DFT results

compound, system, theory, remark, result
reaction Si3H8* + Cl* → SiH3SiH2SiH2* + HCl* on Si-terminated PtSi(011) (axes b < a < c) precovered with 6.3 Cl per nm², cell cross-section 1.58 nm^2, RPBE//rev-vdW-DF2, "the layer rearranges into a higher form than its reference, and a lower one may exist", activation barrier from the separately adsorbed reactants 2.64 eV
(5 9 7) Co1 Si2 surface, "fluorite-type, no reconstruction, stepped surface with (111) terraces ending in a full Si-Co-Si layer, edge termination ranked most stable by PBEsol at the midpoint of the chemical potential range, minimum coordination number 5 (on Si), 1 extra Si atom per period with respect to the crystal and its terraces", r²SCAN+rVV10 on rescaled PBEsol geometries, not checked against measurements, work function 5.15 eV
diffusion of the interstitial B in bulk CsCl-type RhAl, -, DFT-r2SCAN, not checked against measurements, migration barrier 0.65 eV
"second intermediate in the aqueous cleavage of the Sn-O bond of Sn(OH)3-OZn(OH)(H2O)2 (a cluster model of an oxide of In, Ga, Zn or Sn, such as IGZO or ITO) by HF with H3O⁺", "3 further explicit waters, etchant at 1 mol/L, its parts already together, a path on which the metal first binds the new group; at this point: with the bond whole and a new group other than water on the metal", B3LYP-D4/C-PCM, -, angle between the new bond and the bond to the leaving group 79 degrees
HfO2 in the centrosymmetric orthorhombic Pbcn structure with scandium substituting for 3.12% of the cations and hydrogen for 1.56% of the anions, "zero pressure, one Hf31ScO63H SQS", r²SCAN+rVV10, -, mean Bader charge of Sc 2.12 e; mean Bader charge of Hf 2.74 e; mean Bader charge of O -1.37 e; mean Bader charge of H -0.67 e
solid Li(hmds)(C5H13NO) (C5H13NO has SMILES COCCN(C)C), "ordered model of a disordered molecular solid, P21/c symmetry, primitive-cell Z = 4", rev-vdW-DF2, -, density 0.994 g/cm³; lattice constant along the unique axis 12.757 Å
monoclinic ZrO2, "Ti_Zr-Va_O, charge +1, spin 1/2, on the O site with 3 Zr at a mean 2.09 Å, about C1 symmetry, nucleus: O with 1 Ti at 2.09 Å and 3 Zr at 2.16 to 2.30 Å, 2.09 Å from the atom with the most spin", DD-PBE0 on HSE06 geometries, -, isotropic ¹⁷O hyperfine coupling a 2.73 MHz; axial ¹⁷O hyperfine coupling b (A∥ = a + 2b) -1.39 MHz; quadrupole coupling eQVzz/h of ¹⁷O 1.16 MHz; net spin on the atom (in its Voronoi cell) 0.008 electrons
monoclinic HfO2(001) film on an amorphous SiO2 substrate, O atom (bonded to 2 Si at 1.63 to 1.66 Å with an angle of 118°; 5.2 Å from the defect's centre; 1.2 Å into the amorphous SiO2 from the interface) at an O vacancy (charge 0; 2.5 Å into the monoclinic HfO2 from the interface) in a stack, r²SCAN ΔSCF on HSE06 geometries, atoms' shifts narrowly missed their lab check; one small model of the interface; includes this model's interface dipole, core-level O 1s binding-energy shift (relative to the mean line inside the monoclinic HfO2 without the defect) 1.30 eV